Calculated properties

| crystal | system | theory | length of the shortest oxygen–ruthenium bond [angstrom] | longest O–Ru bond length [angstrom] | distance from surface O to the bonded Zr atom of the adsorbate [angstrom] |
|---|---|---|---|---|---|
| Ru(0001), with a quarter layer of O in hcp hollows (2×2) | surface O atom (bonded to 3 Ru, and to Zr of the adsorbate; 0.1 Å above the adsorbate-free surface's top heavy atom) beside intact adsorbed Zr(NMe2)4, coverage 0.99 per nm² | r2SCAN+rVV10 | 2.07 | 2.08 | 2.22 |